Simulation summary

[rev-vdW-DF2] NH3 on N(CH3)2/Mo(321) at a precoverage of 3.6 N(CH3)2/nm², A = 1.11 nm² (remark: this method missed its lab check on clean surfaces): adsorption energy E_ads (negative = bound) = -0.69 eV, change in adsorption energy relative to the clean surface (positive = weaker binding) = 0.50 eV
[rev-vdW-DF2] (CH3)2NNH2 on CH2CHCH2/Ru(0001) at a precoverage of 2.9 CH2CHCH2/nm², A = 1.02 nm² (remark: this method missed its lab check on clean surfaces): adsorption energy E_ads (negative = bound) = -1.09 eV, change in adsorption energy relative to the clean surface (positive = weaker binding) = 0.72 eV
[optB88-vdW//rev-vdW-DF2] AlCl2I adsorbed on the Al-terminated NiAl(100) surface (remark: the same calculation in rev-vdW-DF2 missed its lab check; some starts fell apart, so it may be short-lived): adsorption energy E_ads (negative = bound) = -2.97 eV, reaction energy to form it from solid aluminum and gaseous HCl, HI and H2 = -6.13 eV
[optB88-vdW//rev-vdW-DF2] Rh(acac)(cod) adsorbed on Rh(211) precovered with 5.6 Al per nm², 1.78 nm² cell, acac: acetylacetonate, cod: 1,5-cyclooctadiene (remark: the same calculation in rev-vdW-DF2 missed its lab check on clean surfaces; it may split as it lands): adsorption energy E_ads (negative = bound) = -3.40 eV
[r2SCAN+rVV10//rev-vdW-DF2] H2O2 adsorbed on Ir(111) precovered with 9.7 O per nm², 1.03 nm² cell (remark: the same calculation in rev-vdW-DF2 missed its lab check on clean surfaces; the layer rearranges into a higher form than its reference, and a lower one may exist; the search may have missed a lower arrangement of the layer): adsorption energy E_ads (negative = bound) = -0.60 eV, change in adsorption energy relative to the clean surface (positive = weaker binding) = 0.24 eV